First-principles data

At the HSE level, B on Mg's site next to Sc on Mg's site in MgO [Fm-3m] (charge -1, spin 1/2, about Cs symmetry, nucleus: Mg with 6 O at 2.05 to 2.12 Å, 3.31 Å from the atom with the most spin) (remark: the isotropic part lacks core polarization) shows an isotropic ²⁵Mg hyperfine coupling a of -3.79 MHz and an axial ²⁵Mg hyperfine coupling b (A∥ = a + 2b) of -0.29 MHz.